Relaxed structures from a DFT study of Al(CH2CHCH2) adsorbed on Al-terminated NiAl(100)

They can include metastable forms and reference structures, such as a clean host or a free molecule. Learned potentials proposed many of the starting structures, and made any amorphous part.

A slab (Al49C3H5Ni36), relaxed in rev-vdW-DF2 with the first 48 atoms held:
93
Lattice="10.3862 0 0 -3.9947 9.5872 0 0 0 25" pbc="T T F"
Al 1.997 0.4 6
Al 5.992 1.198 6
Al -0.399 1.997 6
Al 3.595 2.796 6
Al 7.59 3.595 6
Al 1.198 4.394 6
Al 5.193 5.193 6
Al -1.198 5.992 6
Al 2.796 6.791 6
Al 6.791 7.59 6
Al 0.399 8.389 6
Al 4.394 9.188 6
Ni 0 0 7.44
Ni 3.995 0.799 7.44
Ni 7.989 1.598 7.44
Ni 1.598 2.397 7.44
Ni 5.593 3.196 7.44
Ni -0.799 3.995 7.44
Ni 3.196 4.794 7.44
Ni 7.19 5.593 7.44
Ni 0.799 6.392 7.44
Ni 4.794 7.19 7.44
Ni -1.598 7.989 7.44
Ni 2.397 8.788 7.44
Al 1.997 0.4 8.881
Al 5.992 1.198 8.881
Al -0.399 1.997 8.881
Al 3.595 2.796 8.881
Al 7.59 3.595 8.881
Al 1.198 4.394 8.881
Al 5.193 5.193 8.881
Al -1.198 5.992 8.881
Al 2.796 6.791 8.881
Al 6.791 7.59 8.881
Al 0.399 8.389 8.881
Al 4.394 9.188 8.881
Ni 0 0 10.321
Ni 3.995 0.799 10.321
Ni 7.989 1.598 10.321
Ni 1.598 2.397 10.321
Ni 5.593 3.196 10.321
Ni -0.799 3.995 10.321
Ni 3.196 4.794 10.321
Ni 7.19 5.593 10.321
Ni 0.799 6.392 10.321
Ni 4.794 7.19 10.321
Ni -1.598 7.989 10.321
Ni 2.397 8.788 10.321
Al 1.996 0.413 11.736
Al 6.006 1.177 11.771
Al -0.412 2.016 11.781
Al 3.613 2.784 11.761
Al 7.609 3.592 11.794
Al 1.166 4.392 11.773
Al 5.204 5.194 11.762
Al -1.202 5.987 11.781
Al 2.797 6.8 11.774
Al 6.785 7.58 11.751
Al 0.407 8.39 11.765
Al 4.38 9.199 11.784
Ni 3.189 4.79 13.097
Ni 0.005 0.007 13.168
Ni 1.623 2.413 13.182
Ni 5.626 3.192 13.194
Ni 0.818 6.367 13.236
Ni 4.795 7.179 13.249
Ni -1.609 8.042 13.162
Ni 3.966 0.794 13.254
Ni 8.007 1.635 13.347
Ni 7.163 5.566 13.261
Ni 2.388 8.729 13.296
Ni -0.837 4.01 13.37
Al 5.962 1.179 14.549
Al 1.97 0.417 14.597
Al -0.337 1.973 14.621
Al 3.592 2.812 14.644
Al -1.215 6.072 14.597
Al 6.809 7.613 14.562
Al 0.365 8.367 14.607
Al 4.421 9.173 14.611
Al 1.217 4.373 14.683
Al 5.18 5.174 14.659
Al 2.8 6.737 14.713
Al 7.554 3.616 14.808
Al 3.199 4.739 16.506
C 6.77 3.866 16.68
C 5.688 4.954 16.726
H 6.164 5.953 16.782
H 6.315 2.895 16.953
H 7.546 4.066 17.444
C 4.639 4.831 17.852
H 4.774 3.923 18.455
H 4.607 5.708 18.512

A slab (Al49C3H5Ni36), relaxed in rev-vdW-DF2 with the first 48 atoms held:
93
Lattice="10.3862 0 0 -3.9947 9.5872 0 0 0 25" pbc="T T F"
Al 1.997 0.4 6
Al 5.992 1.198 6
Al -0.399 1.997 6
Al 3.595 2.796 6
Al 7.59 3.595 6
Al 1.198 4.394 6
Al 5.193 5.193 6
Al -1.198 5.992 6
Al 2.796 6.791 6
Al 6.791 7.59 6
Al 0.399 8.389 6
Al 4.394 9.188 6
Ni 0 0 7.44
Ni 3.995 0.799 7.44
Ni 7.989 1.598 7.44
Ni 1.598 2.397 7.44
Ni 5.593 3.196 7.44
Ni -0.799 3.995 7.44
Ni 3.196 4.794 7.44
Ni 7.19 5.593 7.44
Ni 0.799 6.392 7.44
Ni 4.794 7.19 7.44
Ni -1.598 7.989 7.44
Ni 2.397 8.788 7.44
Al 1.997 0.4 8.881
Al 5.992 1.198 8.881
Al -0.399 1.997 8.881
Al 3.595 2.796 8.881
Al 7.59 3.595 8.881
Al 1.198 4.394 8.881
Al 5.193 5.193 8.881
Al -1.198 5.992 8.881
Al 2.796 6.791 8.881
Al 6.791 7.59 8.881
Al 0.399 8.389 8.881
Al 4.394 9.188 8.881
Ni 0 0 10.321
Ni 3.995 0.799 10.321
Ni 7.989 1.598 10.321
Ni 1.598 2.397 10.321
Ni 5.593 3.196 10.321
Ni -0.799 3.995 10.321
Ni 3.196 4.794 10.321
Ni 7.19 5.593 10.321
Ni 0.799 6.392 10.321
Ni 4.794 7.19 10.321
Ni -1.598 7.989 10.321
Ni 2.397 8.788 10.321
Al 7.594 3.593 11.749
Al 5.182 5.19 11.733
Al 1.989 0.407 11.766
Al 5.992 1.197 11.756
Al -0.392 1.983 11.777
Al 3.61 2.784 11.766
Al 1.18 4.381 11.771
Al -1.183 5.992 11.763
Al 2.811 6.795 11.764
Al 6.794 7.602 11.752
Al 0.379 8.385 11.767
Al 4.383 9.212 11.773
Ni 7.208 5.6 13.139
Ni 3.997 0.769 13.244
Ni 5.652 3.184 13.22
Ni -0.848 3.997 13.228
Ni 3.138 4.777 13.198
Ni 0.823 6.389 13.191
Ni 4.849 7.227 13.214
Ni -1.638 7.962 13.225
Ni 2.339 8.787 13.187
Ni 7.972 1.668 13.27
Ni 1.649 2.414 13.265
Ni 6.38 9.543 13.289
Al 5.168 5.183 14.466
Al 2 0.389 14.567
Al 5.981 1.174 14.598
Al -0.381 1.993 14.565
Al 3.655 2.807 14.601
Al 2.913 6.827 14.614
Al 4.341 9.23 14.582
Al 7.562 3.652 14.732
Al 1.163 4.377 14.697
Al -1.19 5.992 14.704
Al 6.776 7.529 14.734
Al 0.368 8.375 14.69
Al 1.015 6.424 16.345
C 7.715 4.368 16.622
C -2.129 5.807 16.577
C 7.201 6.925 16.623
H 8.438 3.713 17.138
H -2.771 7.808 17.14
H 6.77 4.304 17.194
H 6.305 6.616 17.196
H -1.407 5.952 17.403

A slab (Al49C3H5Ni36), relaxed in rev-vdW-DF2 with the first 48 atoms held:
93
Lattice="10.3862 0 0 -3.9947 9.5872 0 0 0 25" pbc="T T F"
Al 1.997 0.4 6
Al 5.992 1.198 6
Al -0.399 1.997 6
Al 3.595 2.796 6
Al 7.59 3.595 6
Al 1.198 4.394 6
Al 5.193 5.193 6
Al -1.198 5.992 6
Al 2.796 6.791 6
Al 6.791 7.59 6
Al 0.399 8.389 6
Al 4.394 9.188 6
Ni 0 0 7.44
Ni 3.995 0.799 7.44
Ni 7.989 1.598 7.44
Ni 1.598 2.397 7.44
Ni 5.593 3.196 7.44
Ni -0.799 3.995 7.44
Ni 3.196 4.794 7.44
Ni 7.19 5.593 7.44
Ni 0.799 6.392 7.44
Ni 4.794 7.19 7.44
Ni -1.598 7.989 7.44
Ni 2.397 8.788 7.44
Al 1.997 0.4 8.881
Al 5.992 1.198 8.881
Al -0.399 1.997 8.881
Al 3.595 2.796 8.881
Al 7.59 3.595 8.881
Al 1.198 4.394 8.881
Al 5.193 5.193 8.881
Al -1.198 5.992 8.881
Al 2.796 6.791 8.881
Al 6.791 7.59 8.881
Al 0.399 8.389 8.881
Al 4.394 9.188 8.881
Ni 0 0 10.321
Ni 3.995 0.799 10.321
Ni 7.989 1.598 10.321
Ni 1.598 2.397 10.321
Ni 5.593 3.196 10.321
Ni -0.799 3.995 10.321
Ni 3.196 4.794 10.321
Ni 7.19 5.593 10.321
Ni 0.799 6.392 10.321
Ni 4.794 7.19 10.321
Ni -1.598 7.989 10.321
Ni 2.397 8.788 10.321
Al 2.004 0.384 11.742
Al 3.619 2.8 11.735
Al 6.792 7.596 11.75
Al 6.017 1.205 11.774
Al -0.413 2 11.78
Al 7.594 3.568 11.782
Al 1.168 4.394 11.76
Al 5.183 5.188 11.757
Al -1.195 5.986 11.763
Al 2.776 6.797 11.762
Al 0.41 8.386 11.769
Al 4.396 9.226 11.795
Ni 1.641 2.377 13.141
Ni 7.197 5.574 13.132
Ni 4.006 0.828 13.153
Ni 3.148 4.771 13.158
Ni 4.783 7.227 13.17
Ni -1.609 7.958 13.239
Ni -3.957 9.583 13.239
Ni 5.623 3.204 13.284
Ni -0.851 4.005 13.286
Ni 0.741 6.383 13.275
Ni 2.429 8.787 13.255
Ni 7.992 1.645 13.391
Al 2.04 0.408 14.572
Al 5.95 1.179 14.613
Al -0.314 2.004 14.597
Al 3.591 2.8 14.581
Al 1.203 4.341 14.591
Al 5.119 5.192 14.568
Al 2.742 6.741 14.596
Al 6.818 7.539 14.61
Al 0.395 8.438 14.586
Al -1.196 6.009 14.713
Al 4.434 9.21 14.719
Al 7.542 3.667 14.782
Al 4.841 7.144 16.302
C -2.103 5.918 16.548
C 7.732 4.474 16.641
C 7.233 7.052 16.649
H -2.668 8.011 16.918
H 8.47 3.845 17.171
H 6.794 4.42 17.225
H -1.362 6.09 17.352
H 6.577 6.841 17.537

A slab (Al49C3H5Ni36), relaxed in rev-vdW-DF2 with the first 48 atoms held:
93
Lattice="10.3862 0 0 -3.9947 9.5872 0 0 0 25" pbc="T T F"
Al 1.997 0.4 6
Al 5.992 1.198 6
Al -0.399 1.997 6
Al 3.595 2.796 6
Al 7.59 3.595 6
Al 1.198 4.394 6
Al 5.193 5.193 6
Al -1.198 5.992 6
Al 2.796 6.791 6
Al 6.791 7.59 6
Al 0.399 8.389 6
Al 4.394 9.188 6
Ni 0 0 7.44
Ni 3.995 0.799 7.44
Ni 7.989 1.598 7.44
Ni 1.598 2.397 7.44
Ni 5.593 3.196 7.44
Ni -0.799 3.995 7.44
Ni 3.196 4.794 7.44
Ni 7.19 5.593 7.44
Ni 0.799 6.392 7.44
Ni 4.794 7.19 7.44
Ni -1.598 7.989 7.44
Ni 2.397 8.788 7.44
Al 1.997 0.4 8.881
Al 5.992 1.198 8.881
Al -0.399 1.997 8.881
Al 3.595 2.796 8.881
Al 7.59 3.595 8.881
Al 1.198 4.394 8.881
Al 5.193 5.193 8.881
Al -1.198 5.992 8.881
Al 2.796 6.791 8.881
Al 6.791 7.59 8.881
Al 0.399 8.389 8.881
Al 4.394 9.188 8.881
Ni 0 0 10.321
Ni 3.995 0.799 10.321
Ni 7.989 1.598 10.321
Ni 1.598 2.397 10.321
Ni 5.593 3.196 10.321
Ni -0.799 3.995 10.321
Ni 3.196 4.794 10.321
Ni 7.19 5.593 10.321
Ni 0.799 6.392 10.321
Ni 4.794 7.19 10.321
Ni -1.598 7.989 10.321
Ni 2.397 8.788 10.321
Al 6.79 7.592 11.738
Al 0.411 8.388 11.737
Al 1.98 0.42 11.752
Al 6.001 1.192 11.76
Al -0.419 2.033 11.781
Al 3.582 2.805 11.772
Al 7.587 3.599 11.781
Al 1.203 4.397 11.789
Al 5.211 5.167 11.774
Al -1.178 5.984 11.761
Al 2.805 6.76 11.773
Al 4.374 9.187 11.762
Ni 10.349 0.011 13.149
Ni 3.995 0.802 13.123
Ni 7.258 5.653 13.22
Ni 0.805 6.432 13.222
Ni 4.81 7.15 13.183
Ni -1.583 7.995 13.154
Ni 7.935 1.599 13.274
Ni 1.588 2.425 13.304
Ni 5.554 3.118 13.255
Ni -0.817 4.056 13.308
Ni 3.262 4.711 13.328
Ni 2.38 8.766 13.251
Al 1.926 0.401 14.571
Al -0.44 1.993 14.6
Al 7.548 3.625 14.603
Al 1.209 4.448 14.611
Al 5.275 5.174 14.587
Al 2.836 6.763 14.598
Al 6.752 7.632 14.581
Al 0.404 8.452 14.605
Al 4.41 9.156 14.591
Al 5.999 1.162 14.704
Al -1.169 6.038 14.713
Al 3.581 2.694 14.763
Al -1.558 8.099 16.306
C 5.126 0.912 16.542
C 4.075 2.046 16.629
C 0.58 9.055 16.652
H 1.393 8.346 16.903
H 4.527 2.909 17.15
H 3.187 1.749 17.219
H 5.877 1.033 17.345
H -0.083 9.005 17.56

A slab (Al49C3H5Ni36), relaxed in rev-vdW-DF2 with the first 48 atoms held:
93
Lattice="10.3862 0 0 -3.9947 9.5872 0 0 0 25" pbc="T T F"
Al 1.997 0.4 6
Al 5.992 1.198 6
Al -0.399 1.997 6
Al 3.595 2.796 6
Al 7.59 3.595 6
Al 1.198 4.394 6
Al 5.193 5.193 6
Al -1.198 5.992 6
Al 2.796 6.791 6
Al 6.791 7.59 6
Al 0.399 8.389 6
Al 4.394 9.188 6
Ni 0 0 7.44
Ni 3.995 0.799 7.44
Ni 7.989 1.598 7.44
Ni 1.598 2.397 7.44
Ni 5.593 3.196 7.44
Ni -0.799 3.995 7.44
Ni 3.196 4.794 7.44
Ni 7.19 5.593 7.44
Ni 0.799 6.392 7.44
Ni 4.794 7.19 7.44
Ni -1.598 7.989 7.44
Ni 2.397 8.788 7.44
Al 1.997 0.4 8.881
Al 5.992 1.198 8.881
Al -0.399 1.997 8.881
Al 3.595 2.796 8.881
Al 7.59 3.595 8.881
Al 1.198 4.394 8.881
Al 5.193 5.193 8.881
Al -1.198 5.992 8.881
Al 2.796 6.791 8.881
Al 6.791 7.59 8.881
Al 0.399 8.389 8.881
Al 4.394 9.188 8.881
Ni 0 0 10.321
Ni 3.995 0.799 10.321
Ni 7.989 1.598 10.321
Ni 1.598 2.397 10.321
Ni 5.593 3.196 10.321
Ni -0.799 3.995 10.321
Ni 3.196 4.794 10.321
Ni 7.19 5.593 10.321
Ni 0.799 6.392 10.321
Ni 4.794 7.19 10.321
Ni -1.598 7.989 10.321
Ni 2.397 8.788 10.321
Al 3.608 2.806 11.732
Al 1.202 4.41 11.732
Al 1.973 0.39 11.766
Al 6.006 1.187 11.764
Al -0.399 1.972 11.766
Al 7.612 3.583 11.773
Al 5.213 5.212 11.784
Al -1.214 6 11.764
Al 2.806 6.816 11.784
Al 6.773 7.579 11.803
Al 0.38 8.405 11.773
Al 4.391 9.168 11.803
Ni 3.213 4.819 13.146
Ni 3.961 0.848 13.193
Ni 1.634 2.452 13.165
Ni 5.614 3.192 13.176
Ni -0.741 3.982 13.194
Ni 0.787 6.409 13.177
Ni 8.017 1.536 13.299
Ni 7.198 5.585 13.284
Ni 4.783 7.175 13.34
Ni -1.666 7.991 13.299
Ni 2.387 8.793 13.283
Ni 6.346 9.519 13.303
Al 1.982 0.462 14.566
Al 5.95 1.225 14.579
Al -0.336 2.007 14.567
Al 3.598 2.842 14.582
Al 7.645 3.56 14.596
Al 1.24 4.414 14.582
Al -1.158 5.963 14.58
Al 0.346 8.427 14.596
Al 5.23 5.058 14.69
Al 2.658 6.773 14.69
Al 6.794 7.546 14.805
Al 4.351 9.174 14.804
Al 4.334 6.501 16.585
C 6.743 7.825 16.824
C 4.625 9.235 16.824
H 9.223 0.573 16.988
H -3.024 8.74 16.986
H 7.279 6.994 17.315
H 3.65 9.406 17.313
C 5.346 8.021 17.414
H 5.352 8.032 18.519
